Calculated properties

1. Mo1 S5 Se3 W3 [Pm, no. 6], P = 4 GPa: rev-vdW-DF2 lattice constant a 5.506 Å, lattice constant b 3.183 Å, lattice constant c 12.18 Å, density 8.130 g/cm³, mean distance to the nearest neighbour 2.433 Å, shortest distance from W to its first shell of neighbours 2.395 Å
2. Ge6 Si1 Sn1 [P3m1, no. 156]: PBEsol lattice constant a 4.060 Å, lattice constant c 13.34 Å, density 5.082 g/cm³, mean distance to the nearest neighbour 2.469 Å, shortest distance from Ge to its first shell of neighbours 2.435 Å, longest distance from Ge to its first shell of neighbours 2.563 Å